First-principles data

## hydroxyl-covered monoclinic HfO2(-111) with OH densities of 2.3 nm⁻² (terminal) and 2.3 nm⁻² (bridging), surface Hf atom (bonded to 6 O, and to N of the adsorbate; 1.8 Å below the adsorbate-free surface's top heavy atom) beside the adsorbed product of the step O-Hf(NEtMe)3* → O-HfH(NEtMe)2* + MeN=CHMe (earlier: Hf(NEtMe)4 binds at O-H and loses NEtMe as HNEtMe), at a coverage of 0.76/nm²
r2SCAN on r2SCAN+rVV10 geometries results
remark: the product may have lower forms
Bader charge of Hf (ground state): 2.65 e
Bader charge of Hf (with the core hole, counting its charge): 2.77 e